{"compound": "triclinic NiPdF5 (nickel palladium fluoride)", "space_group": "No. 2", "method": "r2SCAN+U", "electron mass (at 8° from [11−1]) [m_e]": 3.9, "electron mass (at 4° from [101]) [m_e]": 4.4, "electron mass (at 12° from [1−10]) [m_e]": 15}
{"compound": "monoclinic HfCl4 (hafnium chloride)", "space_group": "No. 15", "method": "r2SCAN+rVV10", "electron mass (at 6° from c) [m_e]": 1.5, "electron mass (along b) [m_e]": 2.7, "electron mass (at 6° from the normal to the bc plane) [m_e]": 3.9}